{"formula": "ZrIn₂Si", "sg": "#139", "xc": "HSE06", "heat of formation [eV/atom]": -0.23}
{"formula": "Mg2ZnSTe2", "sg": "Imm2", "xc": "DD-RSH-CAM", "calculated lowest direct bandgap [eV]": 3.021}
{"formula": "ZnPb₂Se₃", "sg": "#164", "xc": "r2SCAN", "atomic volume [A^3/atom]": 25.6}
{"formula": "B₂PAs", "sg": "#26", "case": "-1.2% (001) biaxial strain", "xc": "GFN1-xTB (tight binding)", "E(ε) − E(0) [meV/atom]": 4.845, "average of the two in-plane principal stresses (tension taken as positive) [GPa]": -5.299}
{"formula": "KNa2Au3As2", "sg": "R-3m", "xc": "HSE06", "heat of formation [eV/atom]": -0.48}
{"formula": "Sr₂Cu₃AgTe₄", "sg": "#21", "xc": "PBEsol", "highest Γ-point phonon frequency of the simulation cell [1/cm]": 159.8}
{"formula": "TiRuRhAl", "sg": "#216", "xc": "PBEsol", "heat of formation [eV/atom]": -0.96}
{"formula": "AgIn₃As₂S₂", "sg": "#115", "xc": "HSE06", "lowest ω_opt(Γ) (< 0 if imaginary) [1/cm]": 40.29}
{"formula": "Ti2SnC", "sg": "R3m", "case": "on the lattice of Ti2GaC", "xc": "LDA", "calculated band gap [eV]": 0.00}
{"formula": "Sr2SCl2", "sg": "P-3m1", "case": "on the lattice of Ca2SCl2", "xc": "PET-OMat-S+D3(BJ) (machine-learned potential)", "remark": "without LO-TO splitting", "top zone-centre optical mode [1/cm]": 277}
{"formula": "scheelite-type YVO4", "sg": "I41/a", "measured": "YVO4 (I41/amd): band gap = 3.5 eV (host of activated phosphor)", "xc": "HSE06", "calculated lowest direct bandgap [eV]": 4.377}
{"formula": "MgCd₂CoO₄", "sg": "#160", "xc": "HSE06", "remark": "not the ground state; doubtful", "calculated band gap [eV]": 1.17}
{"formula": "Co₂HfGe₂", "sg": "#139", "xc": "HSE06", "atomic volume [A^3/atom]": 14.1}
{"formula": "GeBiTe₂Se", "sg": "#5", "case": "+0.5% (001) biaxial strain", "xc": "rVV10", "E(ε) − E(0) [meV/atom]": 0.327, "average of the two in-plane principal stresses (tension taken as positive) [GPa]": 0.316}
{"formula": "KPt₂Se₃", "sg": "#166", "xc": "r2SCAN", "calculated density [g/cm3]": 7.164, "mean nearest-neighbor separation [Å]": 2.613, "unit-cell edge length a [Å]": 7.421, "lattice constant c [Å]": 19.42, "K-site bond length averaged over the 6 nearest neighbours [Å]": 3.395}
{"formula": "LaCoAs", "sg": "#109", "case": "at the lattice parameters of LaRhAs", "xc": "PBEsol", "electronic DOS in a window of about ±0.2 eV centered on the Fermi energy [states/eV per atom]": 1.023, "spin polarisation of the electronic states near the Fermi level [%]": -23.84, "highest spin magnetic moment among all atomic sites [μ_B]": 0.349}
{"formula": "Y₃NbN₄", "sg": "#65", "xc": "r2SCAN", "atomic volume [A^3/atom]": 13.3}
{"formula": "wurtzite Si₀.₅Ge₀.₅", "case": "-1.2% (0001) biaxial strain", "xc": "PET-OMat-S (machine-learned potential)", "E(ε) − E(0) [meV/atom]": 3.707, "average of the two in-plane principal stresses (tension taken as positive) [GPa]": -2.298}
{"formula": "HfNb2Mo5", "sg": "I4/mmm", "xc": "PBEsol", "remark": "without LO-TO splitting", "top zone-centre optical mode [1/cm]": 251}
{"formula": "Au₂HgSiS₃Te", "sg": "#8", "xc": "r2SCAN+D3(BJ)-ATM", "remark": "doubtful: it relaxed to a cell whose proportions differ from the given one's by over 8%", "effective mass of electrons [mₑ]": 0.40}
{"formula": "NaLaSnO4", "sg": "P4/nmm", "xc": "SOGGA11", "hole effective mass m_h* harmonically averaged over directions [mₑ]": 4.515}
{"formula": "FeC2N2SeS", "sg": "Cm", "xc": "r2SCAN", "remark": "not the ground state; doubtful: it includes the strain energy of another functional's geometry", "formation energy referenced to the C2/m phases of FeC₂N₂S₂ and FeC₂N₂Se₂ [meV/atom]": 1.984}
{"formula": "Al₂B₄AsP₅", "sg": "#8", "xc": "MS-PBEl", "calculated band gap [eV]": 0.57}
{"formula": "Rb₂PoBr₆", "sg": "#87", "xc": "HSE06", "heat of formation [eV/atom]": -1.25}